* 4H-SiC [P63mc], interstitial O, 4H polytype, charge -2, C3v symmetry: PBEsol at r2SCAN's lattice (remark: further local modes may be missing) interatomic distance d_O–Si from the defect O, averaged over 4 adjacent Si atoms 1.794 Å